Calculated properties

CaMnIn4Se8 [R3m], Si substituting for In (6-fold site), 1 in 8
functional: DFT (PBEsol)
DOS near E$_{F}$ (about ±0.4 eV): 0.227 states/eV per atom
spin polarisation in the vicinity of the Fermi level: 21.49 %
total spin moment per cell: 9.382 Bohr magnetons
largest single-site spin moment (m$_{max}$): 4.160 Bohr magnetons